DFT results

At the HSE06 level, N_O near the a-Al2O3/bixbyite In2O3(001) interface (site in bixbyite In2O3, depth 2.5 Å, origin at interface 1) (remark: one site in one model; shallow levels aren't counted; includes a wider rearrangement of the stack; a more oxidized form may be more stable) shows an energetically favoured defect charge with the Fermi level at the VB edge of bixbyite-type In2O3 of 5 e.